Calculated properties

CaPd2Ge [Pnma] by r²SCAN -> ρλ along the worst axis 23.8 ×10⁻¹⁶ Ω m²
Zr2MnZn3 [R-3m] by r²SCAN -> maximum local spin magnetic moment μ_spin within a sphere 3.63 Bohr magnetons